We ran LAK on r²SCAN geometries on an O atom (bonded to 2 In, 1 Ga and 1 Zn; 3.06 Å from the defect) at an O vacancy (charge +2; the missing O was bonded to 1 In, 1 Ga and 1 Zn; nearest metals In at 2.2 Å, Ga at 2.4 Å, Zn at 2.7 Å, Zn at 2.8 Å and In at 3.2 Å) in non-crystalline InGaZnO4 (remark: such values missed their lab check; a learned potential made the glass) and found that its ¹⁷O NMR quadrupolar coupling parameter C_Q is 3.06 MHz.

We ran r²SCAN+rVV10 on the etch step (*O)SiF3 + H2O(g) → *OH + SiF3(OH)(g) (H2O breaking the last Si-O back bond) on α-cristobalite SiO2(101) with 4.9 single silanols per nm² (1.63 nm² cell) and found that its final-state length of the newly formed O–H bond is 0.96 Å.